| Compound | Symmetry | Case | Method | Result |
|---|---|---|---|---|
| trigonal Co9TiTa2 | P-3m1 | (0001) biaxial strain, ε = +1.5% | EAM (force field) | volume 12.7 Å³/atom |
| tetragonal Sn2Ru | I4/mcm | - | PBEsol | lowest ω_opt(Γ) (< 0 if imaginary) 78.48 cm-1 |
| InPbI2Br | Cm | - | BLYP | calculated energy gap 2.16 eV |
| tetragonal GaCaSrSbO6 | I-4 | - | r2SCAN | me* 0.33 m0 |
| TiSiO4 | Cmmm | - | PET-OMAD-S (machine-learned potential) | Hill-averaged shear modulus GH 145.8 GPa; polycrystalline Young's modulus (Hill) 365.3 GPa; Poisson's ratio νH in the Hill approximation 0.253; longitudinal acoustic velocity (polycrystalline average) 10.17 km/s; S-wave velocity of the polycrystalline material 5.848 km/s; Debye characteristic temperature from elastic data 926.5 K |
| RbLiBr2 | Immm | at 6 GPa | HSE06 | calculated minimum direct energy gap 5.666 eV |
| orthorhombic Pd3Cs2Se4 | Fmmm | - | r2SCAN+D3(BJ) | volume 28.3 Å³/atom |
| tetragonal Li6S2Se | I4/mmm | (001) biaxial strain, ε = +0.75% | optB88-vdW | calculated minimum direct energy gap 3.510 eV |
| CrB-type YGe | Cmcm | -2.4% uniaxial strain along [100] | r2SCAN+SOC | DOS near EF (about ±0.2 eV) 0.491 states/eV per atom; Fermi-surface average of vF 4.677 10⁵ m/s; stress along the uniaxial loading direction (positive for tension) -3.044 GPa |
| ZnHgTi2O6 | R3 | +2.4% uniaxial strain along [0001] | PBEsol | static relative permittivity 31.6 |
| monoclinic BiYNa2Te3Se | Pm | (010) biaxial strain, ε = -2% | r2SCAN | maximum distance from Bi to its first-shell neighbors 3.120 Å; out-of-plane strain normal to (010) 1.126 % |
| rhombohedral GaYCO | R-3m | using the YAlCO cell parameters | WC | calculated minimum direct energy gap 1.697 eV |